DFT results

Q: What does GGA-PBE give for IrNiSi$_2$(010) (Pmc2$_1$) (slab thickness = 6.0 Å)?
A: The work function Φ is 4.80 eV.